According to LAK on r2SCAN geometries, an O atom (bonded to 3 In and 1 Ga at 1.88 to 2.33 Å) in amorphous indium-gallium oxide (1:1 In:Ga) (sample 1, generated by quenching, no defect introduced) (remark: such values missed their lab check; a learned potential made the glass) has an electric quadrupole coupling constant C_Q of the O-17 nucleus of -2.26 MHz.
At the LAK on r2SCAN geometries level, an O atom (bonded to 2 Ga and 1 Zn; 3.17 Å from the defect) (the lower in coupling of 2 such) at an O vacancy (charge +2; the missing O was bonded to 1 In and 2 Ga; nearest metals In at 2.3 Å, Ga at 2.5 Å, Zn at 2.9 Å, Ga at 3.1 Å and Ga at 3.5 Å) in amorphous InGaZnO₄ with a low mass density of 5.53 g cm⁻³ (remark: such values missed their lab check; a learned potential made the glass) shows an electric quadrupole coupling constant C_Q of the O-17 nucleus of 4.76 MHz.
At the optB88-vdW//rev-vdW-DF2 level, the reaction N2H4* → NH2NH* + H* on Ru(0001) precovered with 1.3 (EtCp) per nm² (1.59 nm² cell) (remark: the same calculation in rev-vdW-DF2 missed its lab check on clean surfaces' barriers; the clean surface's cell may differ in width) shows a difference in gas-referenced transition-state energy between the covered and clean surfaces (covered − clean) of 0.26 eV.
According to RPBE ΔSCF on r2SCAN+rVV10 geometries, a C atom (bonded to 3 H and C) of intact adsorbed EtOH on Mo(110) surface with a 1/2 ML (2×1) oxygen overlayer in threefold sites (adsorbate coverage of 0.89 per nm²) (remark: the hole is probably overscreened in this small cell) has a C 1s binding energy (referenced to the Fermi level, calibrated to one measured line) of 285.88 eV.
At the r2SCAN+rVV10//rev-vdW-DF2 level, SiH₃SiHSiH₃ adsorption on Si-terminated MnP-type RhSi(011), axes ordered b < a < c (remark: the same calculation in rev-vdW-DF2 missed its lab check; an adsorbate has partly split) shows a formation energy relative to SiH₄(g) and H₂(g) of -2.05 eV.
At the PBE0-D3(BJ)//ωB97X-D3(BJ) level, the H-loss channel forming GeCl₂⁻ in DEA to gaseous GeHCl₂ (remark: not checked against measurements) shows an Eth (thermochemical, 0 K) of -0.18 eV.
According to r²SCAN, ZrO₂:Ca (Pca2₁, 3.12% cation-site substitution, 1.56% of O sites vacant for charge balance) ((111) film, +2% biaxial strain, Zr₃₁CaO₆₃ SQS cell, homogeneous polarization switching with polar and spacer layers interchanged) (remark: the same calculation in r2SCAN+rVV10 missed its lab check; real films switch at far lower fields) has an Ec,int from the path's maximum slope, forward direction of 5.2 MV/cm and a backward intrinsic coercive field (maximum-slope estimate from the switching path) of 4.7 MV/cm.
At the HSE06-D3(BJ)//r2SCAN+rVV10 level, an inhibitor layer of aniline (bound by aniline + F* → C6H6N* + HF) on a-SiO₂ surface covered with fluorine at 4.1 atoms/nm² (1.45 nm² supercell) (remark: r2SCAN+rVV10 missed its lab check on layers' densities and losses; one patch of a glass that a learned potential made; the full layer is unfavourable at 200 °C and 100 Pa; the slab has a lower form; this layer may not form) shows a saturated surface coverage, with filling stopped when sites run out or the energy gain per further molecule is more than 0.5 eV below that of the first of 3.4 molecules per nm².
At the r2SCAN + transition-state theory with r2SCAN vibrations level, the Si atom adsorbed on the Si-terminated C40-TaSi₂(101̄0) surface (topmost atoms moved to the most favorable positions found, as-cut periodicity retained) (remark: this method missed its lab check on pure metals' adatoms; its lowest form is Si vacancy plus 2 × Si adatom; a lower path may exist; this form of the face wouldn't be stable in equilibrium) shows a log10 of the defect diffusivity perpendicular to [010] in cm²/s at 300 °C of -13.5.
According to ωB97M-V//ωB97X-D3(BJ), the gas-phase dissociative ionization e⁻ + HfCl(NMe2)3 → HfCl(NMe2)2 + NMe2⁺ + 2 e⁻ (remark: not checked against measurements; a ground state's spin is unsure; the ion is taken intact, though it has a lower isomer) has an Eth (thermochemical, 0 K) of 13.05 eV.
At the r²SCAN level, wurtzite ZnO doped with 66.7% Mg on the cation sites (zero external stress, single Mg₃₂Zn₁₆O₄₈ SQS cell, concerted ferroelectric switching via layered hexagonal geometry) (remark: not checked against measurements) shows a polarization switching barrier of 22.3 meV per formula unit and an end-point energy difference of the switching path (final minus initial) at fixed dopant arrangement of -0.2 meV per formula unit.
According to r2SCAN+rVV10, the reaction O-[C5H13O2Si]* + MoCl5 → O-MoCl4* + [C5H13O2Si]Cl at a full inhibitor layer of trimethoxy(propyl)silane (bound by Si(nPr)(OMe)3 + H* → SiC5H13O2* + CH4O; 2.0 per nm²) on a-TiO₂ (4.1 OH/nm²) (1.46 nm² supercell) (remark: an unconfirmed saddle; one patch of a glass that a learned potential made) has an atoms-in-molecules (AIM) charge of the reacting O atom at the transition state of -1.26 e, an atoms-in-molecules (AIM) charge of the reacting Si atom at the transition state of 3.10 e, an atoms-in-molecules (AIM) charge of the reacting Mo atom at the transition state of 2.21 e and an atoms-in-molecules (AIM) charge of the reacting Cl atom at the transition state of -0.61 e.
According to RPBE//rev-vdW-DF2, *CH₃OH + *Cl → *CH₃O + *HCl on Co(0001) has an activation barrier with respect to the separately adsorbed reactants of 1.30 eV.
At the DD-r2SCAN level, the tungsten interstitial in GaN (total magnetic moment 2 μB for q = +2 and 1 μB for q = +1, metastable configuration at q = +1) (remark: such barriers missed their lab check, and real ones can be far lower) shows a Marcus electron-capture barrier, q = +2 of 0.00 eV.
At the ωB97X-D3(BJ) level, gaseous CHCl2Br⁻ (doublet, in loosely held pieces, anion of: bromodichloromethane) shows a Hirshfeld charge on C of -0.10 e, a Hirshfeld charge on H of 0.04 e, a Hirshfeld charge per Cl atom of -0.06 e, a Hirshfeld charge on Br of -0.82 e, a C Hirshfeld spin population of 0.66 and a H Hirshfeld spin population of 0.04.
According to transition-state theory on optB88-vdW//r2SCAN+rVV10, the reaction O-H* + Ru(EtCp)2 → O-Ru(EtCp)* + EtCpH (Ru(EtCp)2 = bis(ethylcyclopentadienyl)ruthenium) on a-HfO₂ (6.7 OH/nm²) (in-plane cell area 1.19 nm², pressure of the gas 10 Pa) (remark: r2SCAN+rVV10 missed its lab check on sticking probabilities; one patch of a glass that a learned potential made) has a decadic logarithm of the reverse reaction rate constant, k in s⁻¹, at 250 °C of 6.2 and a decadic logarithm of the reaction probability per incident molecule at 250 °C of -10.7.